Calculated properties

According to MVS, Pd<sub>2</sub>Si<sub>3</sub> (space group P6<sub>3</sub>/mmc) (uniaxial [0001] strain of +2.4%, laterally clamped) has a DOS near E<sub>F</sub> (about ±0.2 eV) of 0.252 states/eV per atom.

According to HSE12s, Ga<sub>2</sub>Ni<sub>2</sub>ScLa (space group C2/m) has an atomic volume of 18.5 Å³/atom.